Simulation summary

formula	symmetry	theory	remark	ΔHf [eV atom⁻¹]
orthorhombic BiPb2NbO6	No. 38	DFT (r2SCAN)	-	-1.83
AgPd2Sn4	R-3m	DFT-PBEsol	-	-0.35
tetragonal Na2MnSnS4	No. 82	DFT (r2SCAN)	-	-1.04
cubic LuLi6Se8	No. 225	DFT-PBEsol	-	-0.60
hexagonal LaZnGe	No. 194	DFT-PBEsol	-	-0.71
CaRh3Ge2	P6/mmm	DFT (r2SCAN)	-	-0.76
trigonal LuGeTeO6	No. 149	DFT (r2SCAN)	-	-2.05
orthorhombic ordered Sn0.4Ge0.6S	No. 71	MS-B86bl	-	-0.14
GdCuF6	R-3m	SevenNet-0 (machine-learned potential)	-	-2.53
trigonal ordered TiSe0.25Te1.75	No. 156	vdW-DF2	-	-0.62
ErSnO	P4/nmm	MACE-MPA-0 (machine-learned potential)	-	-2.32
Y2PN2	I4/mmm	DFT (LDA)	-	-0.88
Ba7Y3S2	Cmmm	MACE-MPA-0 (machine-learned potential)	-	-0.38
tetragonal NaBeSb	No. 129	hybrid DFT (HSE06)	-	-0.23
orthorhombic BiSbOSe2	No. 36	DFT-PBEsol	-	-0.59
tetragonal Hf5AgIn4	No. 123	SOGGA	-	-0.21
hexagonal MgIn2P2	No. 194	hybrid DFT (HSE06)	doubtful: it includes the strain energy of another functional's geometry	-0.36
tetragonal MoZrCN	No. 99	DFT (r2SCAN)	-	-0.77
rhombohedral Pb4CdSe2Te3	No. 160	DFT (LDA)	doubtful: it includes the strain energy of another functional's geometry	-0.19
monoclinic NiNb4	No. 12	RPA@r²SCAN	-	0.05
hexagonal Mo4GaGeC2	No. 187	DFT-PBEsol	-	-0.18
orthorhombic Mn5Cr	No. 65	DFT (r2SCAN)	doubtful: a missing or small moment may come from starting with too little spin, or none	0.49
In4As3Sb	P-4m2	DFT (LDA)	doubtful: it includes the strain energy of another functional's geometry	-0.15
ZrMnGe	P-62m	PET-OMat-S (machine-learned potential)	-	-0.59